DFT results

Compound; Symmetry; Method; Strain-induced change in Eg (HSE06, 1% in-plane tension) [meV]
AlScZn₂Se₅; No. 160; HSE06, on optB86b-vdW's cells; 53
ordered K₀.₅Na₀.₂₅Li₀.₂₅NbO₂; No. 156; HSE06, on r2SCAN+rVV10's cells; -255